First-principles data

| crystal | space group | theory | result |
|---|---|---|---|
| tetragonal CuMg2AlSe4 | I-42m | r2SCAN | field gradient Vzz (Se) 11.5 ×10²¹ V/m²; field gradient's asymmetry (Se) 0.41 |
| IrGe13Si17P | Pm | r2SCAN | states at the Fermi level per eV per atom of its element (Ir 5d) 0.58; states at the Fermi level per eV per atom of its element (Ge 4s) 0.007; states at the Fermi level per eV per atom of its element (Ge 4p) 0.038; states at the Fermi level per eV per atom of its element (Si 3p) 0.043; states at the Fermi level per eV per atom of its element (P 3p) 0.29 |